| crystal | space group | method | result |
|---|---|---|---|
| PtC₆N₄H₁₂Cl₂ | P-1, no. 2 | r2SCAN+rVV10 | electron mass (at 11° from b) 2.7 m_e; electron mass (at 7° from [10−1]) 12 m_e |
| Y₂MgAg₄Al₃ | P-4m2, no. 115 | r²SCAN | nearest neighbours (Ag–Al) 2.49 Å; nearest neighbours (Mg–Ag) 2.67 Å; nearest neighbours (Y–Al) 3.27 Å |
| WO₂IBr | Cc, no. 9 | r2SCAN+rVV10 | energy of formation -1.5 eV/atom |
| Mg₂Rh₁₂As₇ | P-6, no. 174 | r²SCAN | mean Bader basin volume (Mg) 6.5 Å³; mean Bader basin volume (Rh) 16.7 Å³; mean Bader basin volume (As) 15.3 Å³ |